DFT results

With HSE, we obtain for a sheet of Sn2Te3 (R-3m) (2 layers) an electron work function of 4.90 eV.